{"formula": "BiInY2", "sg": "Cmcm", "xc": "r²SCAN+rVV10", "unscreened intraband plasma energy [eV]": 2.34, "lowest principal unscreened plasma frequency [eV]": 1.44, "lowest volume plasmon energy Ep [eV]": 12.99, "solar energy absorption of an opaque layer [%]": 56, "light transmittance τv of a 10 nm layer [%]": 31, "width of the photon-energy range with hyperbolic dispersion [eV]": 0.00}
{"formula": "FrMgInF6", "sg": "Imma", "xc": "r2SCAN meta-GGA", "Vzz(In) [×10²¹ V/m²]": 7.41, "In-site field-gradient asymmetry parameter": 0.59, "abs(CQ) for In [MHz]": 138, "highest In NQR frequency [MHz]": 22.4}
{"formula": "Be3Pt4Ta", "sg": "P4/mmm", "xc": "r2SCAN meta-GGA", "worst-axis ρ0λ [×10⁻¹⁶ Ω m²]": 19.0}
{"formula": "AgIn2Y3", "sg": "P4/mmm", "xc": "r2SCAN meta-GGA", "width of the photon-energy range with hyperbolic dispersion [eV]": 0.00, "mean imaginary dielectric constant ε₂ due to interband transitions at wavelengths of 800 to 2500 nm": 27}